ferroelectric Pca2_1 Hf0.5Zr0.5O2(001) film sandwiched between Mo(110) electrodes under short-circuit conditions, 8 cation planes thick, ordered alloy, bcc Mo strained to the oxide's in-plane lattice, abrupt single-domain model, P relative to fluorite (cubic), top Mo electrode with its interface plane replaced by Pt / PBEsol with a finer k-mesh on r2SCAN+rVV10 geometries (remark: not checked against measurements; an electrode reconstructed) / energy asymmetry between the polar states, E(Pup) − E(P_down): -1.18 J m⁻²
TiN/o-ZrO2/TiN stack in short circuit ((001)-oriented Pca2_1 film, Ti-terminated (111) electrodes), 8 cation planes thick, rock-salt TiN strained to fit the film, abrupt single-domain model, polarization counted from cubic fluorite, with 1/2 N added for each outermost cation at its top interface / RPBE on r2SCAN+rVV10 geometries (remark: not checked against measurements) / energy asymmetry between the polar states, E(Pup) − E(P_down): -0.22 J m⁻²
a shorted capacitor of polar (Pca21) Hf0.5Zr0.5O2 (001) between O-ended RuO2(100) electrodes, 8 cation planes thick, ordered alloy, rutile RuO2 strained to fit the film, abrupt single-domain model, polarization counted from cubic fluorite, with 1/2 O added and 1/2 H added for each outermost cation at its top interface / RPBE on r2SCAN+rVV10 geometries (remark: not checked against measurements; an energy is sensitive to spin) / energy asymmetry between the polar states, E(Pup) − E(P_down): -0.63 J m⁻²